Computed values

Crystal & System & Method & Remark & Intrinsic activation energy of the surface step, from the adsorbed reactant [eV] & Transition-state destabilisation relative to the clean surface, both energies referenced to the gas (positive = less stable) [eV] \\
\hline
reaction Ru(C6H6)(chd)* → Ru(cyclo[CCHCHCHCHCH])(chd)* + H* on Ru(0001) precovered with 3.8 NH per nm² & 1.59 nm² cell, chd: 1,3-cyclohexadiene & optB88-vdW//rev-vdW-DF2 & the same calculation in rev-vdW-DF2 missed its lab check on clean surfaces' barriers & 0.75 & 0.67 \\